{"compound": "ScGeNO₂", "space_group": "#74", "method": "MACE-MPA-0 (machine-learned potential)", "ΔE_f [eV per atom]": -1.77}
{"compound": "Sr2ZnCdC4N8", "space_group": "Amm2", "method": "WC", "remark": "doubtful: it includes the strain energy of another functional's geometry", "ΔE_f [eV per atom]": -0.44}
{"compound": "VW", "space_group": "Pm-3m", "method": "HSE06 hybrid DFT", "ΔE_f [eV per atom]": -0.10}
{"compound": "Al₄As₃Bi", "space_group": "#215", "method": "MACE-MPA-0 (machine-learned potential)", "ΔE_f [eV per atom]": -0.27}
{"compound": "Rh₂PdSn", "space_group": "#139", "method": "optB88-vdW", "remark": "doubtful: it includes the strain energy of another functional's geometry", "ΔE_f [eV per atom]": -0.20}
{"compound": "BaCaAu2Zn2", "space_group": "P-3m1", "method": "DFT-LDA", "ΔE_f [eV per atom]": -0.59}
{"compound": "ZrPtIn", "space_group": "#194", "method": "DFT (PBEsol)", "ΔE_f [eV per atom]": -0.78}
{"compound": "Na3Ta2BiO9", "space_group": "P-3m1", "method": "r2SCAN meta-GGA", "ΔE_f [eV per atom]": -2.28}